* gaseous AsMe2(NEtMe), name: (ethylmethylamino)dimethylarsine: binary-encounter-Bethe (BEB) theory on Hartree-Fock orbitals with an ωB97M-V threshold (remark: not checked against measurements) σ_ion (total, electron impact, 50 eV) 19.3 Å², σ_ion (total, electron impact, 70 eV) 20.3 Å², σ_ion (total, electron impact, 100 eV) 19.6 Å², σ_ion (total, electron impact, 200 eV) 15.3 Å², σ_ion (total, electron impact, 500 eV) 8.88 Å², σ_ion (total, electron impact, 1000 eV) 5.35 Å²
* gaseous Rh(iPr-amd)(C2H4), name: (N,N'-diisopropylacetamidinato)(ethylene)rhodium: binary-encounter-Bethe (BEB) theory on Hartree-Fock orbitals with an ωB97M-V threshold (remark: not checked against measurements) σ_ion (total, electron impact, 50 eV) 33.5 Å², σ_ion (total, electron impact, 70 eV) 35.8 Å², σ_ion (total, electron impact, 100 eV) 35.1 Å², σ_ion (total, electron impact, 200 eV) 28.2 Å², σ_ion (total, electron impact, 500 eV) 16.7 Å², σ_ion (total, electron impact, 1000 eV) 10.2 Å²